Simulation summary

Formula & Symmetry & Case & Method & Remark & Defect formation energy [eV] \\
\hline
Ge$_{3}$Si$_{3}$N$_{8}$ & P$\bar{6}$, hexagonal & neutral point defect V$_\text{N}$ (next to 2 Ge and 1 Si), pure-element reservoirs, 28-atom supercell & vdW-DF-cx & doubtful: it includes the strain energy of another functional's geometry & 3.00 \\